First-principles data

sapphire (Al₂O₃), substitutional Zr on the Al site next to substitutional Y on the Al site, charge 0, spin 1/2, about C3 symmetry, nucleus: Al with 6 O at 1.84 to 2.01 Å, 3.52 Å from the atom with the most spin, mean of 3 alike by PBEsol on HSE06 geometries (remark: the isotropic part lacks core polarization) → isotropic ²⁷Al hyperfine coupling a 3.29 MHz, axial ²⁷Al hyperfine coupling b (A∥ = a + 2b) 0.55 MHz
transfer of one hydrogen atom from AlH(CH₃)₂* to the surface, leaving Al(CH₃)₂*, on Al/Ir-terminated IrAl(110) with Ir preadsorbed at an areal density of 15.6 nm⁻², 1.02 nm² cell by harmonic transition-state theory on optB88-vdW//rev-vdW-DF2 (remark: the same calculation in rev-vdW-DF2 missed its lab check on clean surfaces' barriers) → log10 of the reaction probability per collision from the gas (300 °C) 0.0
Al₃Ru₂ in I4/mmm, randomly distributed Ru_Al substitutional defects, 6.0 per 100 lattice sites, or 10% of the Al sites, begun with parallel moments, atoms at rest, averaged over directions, two spin channels in parallel by r2SCAN + Kubo-Greenwood on PBEsol geometries (remark: spin mixing could raise it; this functional tends to overestimate metals' moments) → residual resistivity 198 μΩ cm, residual resistivity per defect concentration 33 μΩ cm per % of sites
rhombohedral FOY in R3̄m, substitutional Be on the Y site by DD-RSH-CAM (remark: a further charge may be stable; this method missed its lab check) → lowest stable charge -1 e